Simulation summary

crystal & theory & remark & result \\
\hline
SnInZnSiOx glass (Sn:In:Zn:Si = 38:26:22:14) & r2SCAN with HSE06's shift & a learned potential made the glass & refractive index at 633 nm 1.980 \\
amorphous Fe57B35Zr8 & r²SCAN & a learned potential made the glass & ρ 6.911 g/cm3; mean coordination 11.7; mean bond distance 2.435 Å; formation energy relative to the pure elements -0.0996 eV/atom \\
amorphous Sb37Ga17Te40Se6 & r2SCAN+rVV10 & a learned potential made the glass & ρ 5.658 g/cm3; Young modulus 25.9 GPa; mean coordination 2.99; mean bond distance 2.769 Å; formation energy relative to the pure elements -0.115 eV/atom \\
HfSiTaOx glass (Hf:Si:Ta = 55:36:9) & r2SCAN with HSE06's shift & a learned potential made the glass & computed optical band gap (Tauc) 5.31 eV; refractive index at 633 nm 1.862 \\
InSnSiOx glass (In:Sn:Si = 49:35:16) & r2SCAN with HSE06's shift & a learned potential made the glass & refractive index at 633 nm 1.971 \\
Ge–Sb–Se glass (47 at.% Ge, 15 at.% Sb and 38 at.% Se) & r2SCAN with HSE06's shift & a learned potential made the glass & refractive index at 1550 nm 4.085 \\
amorphous Si93Ba7 oxynitride with 77% N & r²SCAN & a learned potential made the glass & static dielectric constant 8.39 \\
Hf-La-Zr-O-N glass (cation ratio Hf:La:Zr = 54:26:20, N/(N+O) = 0.41) & r2SCAN+rVV10 & a learned potential made the glass & ρ 7.915 g/cm3; Young modulus 124 GPa; mean cationic coordination number ⟨CN⟩ 5.90; mean bond distance 2.240 Å; formation energy relative to the pure elements -2.85 eV/atom \\